DFT results

crystal & symmetry & case & functional & remark & formation energy relative to that of off-center N on Si's site, at the 4c Si site whose nearest neighbor is Si at 2.39 Å [eV] & E_f − E_f,min for N sites, Zr-rich limit bounded by zero native defect formation energy [eV] & E_f − E_f,min for N sites, Si-rich limit bounded by zero native defect formation energy [eV] & defect formation energy relative to the lowest-energy N site, with chemical potentials halfway between their extremes [eV] \\
\hline
ZrSi2 & Cmcm & interstitial N next to a vacancy of Si, vacancy on the 4c Si site whose nearest neighbor is Si at 2.39 Å, in a hole beside the vacant site & RPBE & not checked against measurements & -0.12 & 0.00 & 1.99 & 0.00 \\